Computed values

Q: What does r²SCAN give for Y3Co2Pt in P4/mmm?
A: The unscreened Drude plasma energy is 4.62 eV, the lowest principal unscreened plasma frequency is 4.19 eV, the ħω of the lowest plasmon is 12.15 eV, the solar-weighted absorptance of an optically thick sample is 48 %, the T_vis of a 10 nm film is 27 % and the spectral extent of optical hyperbolicity is 0.00 eV.

Task: estimate the r²SCAN+rVV10 result for Ba2CaAg3Bi4 in P-4m2.
Answer: unscreened Drude plasma energy 3.76 eV, lowest principal unscreened plasma frequency 0.45 eV, ħω of the lowest plasmon 10.76 eV, solar-weighted absorptance of an optically thick sample 53 %, T_vis of a 10 nm film 30 % and spectral extent of optical hyperbolicity 0.83 eV

Q: What does r²SCAN give for Hf2ZrSn in P4/mmm, tetragonal?
A: The unscreened Drude plasma energy is 3.81 eV, the lowest principal unscreened plasma frequency is 3.74 eV, the ħω of the lowest plasmon is 17.04 eV, the −Re(ε)/Im(ε) at a wavelength of 633 nm is 0.44, the solar-weighted absorptance of an optically thick sample is 40 % and the T_vis of a 10 nm film is 31 %.

Q: What does r²SCAN+rVV10 give for Ca4YSe5 in I4/mmm, tetragonal?
A: The unscreened Drude plasma energy is 2.56 eV, the lowest principal unscreened plasma frequency is 0.84 eV, the ħω of the lowest plasmon is 1.27 eV, the interband transition threshold is 3.49 eV, the transparency window width above the plasmon energy is 2.22 eV and the solar-weighted absorptance of an optically thick sample is 73 %.

Q: What does r²SCAN give for Cs4Au3Tl in Pmm2, orthorhombic?
A: The unscreened Drude plasma energy is 1.94 eV, the lowest principal unscreened plasma frequency is 0.47 eV, the ħω of the lowest plasmon is 1.19 eV, the transparency window width above the plasmon energy is 0.00 eV, the solar-weighted absorptance of an optically thick sample is 71 % and the T_vis of a 10 nm film is 57 %.

Q: What does r²SCAN give for CrNiAs in P-62m, hexagonal?
A: The unscreened Drude plasma energy is 2.18 eV, the ħω of the lowest plasmon is 20.83 eV, the solar-weighted absorptance of an optically thick sample is 50 %, the T_vis of a 10 nm film is 28 %, the spectral extent of optical hyperbolicity is 0.00 eV and the mean ε2 over 800–2500 nm (interband only, no Drude term) is 27.

Q: What does r²SCAN give for Y2Pd2In in P4/mbm?
A: The unscreened Drude plasma energy is 3.66 eV, the lowest principal unscreened plasma frequency is 3.25 eV, the ħω of the lowest plasmon is 12.39 eV, the −Re(ε)/Im(ε) at a wavelength of 633 nm is 0.16, the solar-weighted absorptance of an optically thick sample is 41 % and the T_vis of a 10 nm film is 32 %.

Q: What does r²SCAN give for Ca4GeSb in P4/mmm, tetragonal?
A: The unscreened Drude plasma energy is 2.49 eV, the ħω of the lowest plasmon is 0.83 eV, the transparency window width above the plasmon energy is 0.39 eV, the solar-weighted absorptance of an optically thick sample is 70 %, the T_vis of a 10 nm film is 53 % and the spectral extent of optical hyperbolicity is 0.00 eV.